Computed values

Formula, Symmetry, System, Functional, Remark, Result
CoPSe, Pbca, "(010) surface, ending in Se over CoP", r2SCAN meta-GGA, -, height of occupied surface states above the valence-band maximum (VBM) 0.22 eV; energy separation of unfilled surface states below the conduction-band bottom 0.26 eV; direction-averaged surface stress (tensile positive) 0.4 N/m
Ba4Zr3O10, I4/mmm, "vacant O site (Vac_{O}), 4e site, x = 0, y = 0, z = 0.07, in the growth limit that most favours the defect", r2SCAN with HSE06 band edges, further charges may be stable, defect formation energy at the valence band maximum (q = +2) -6.61 eV; defect formation energy at the valence band maximum (q = +1) -3.08 eV; defect formation energy at the valence band maximum (q = 0) 1.29 eV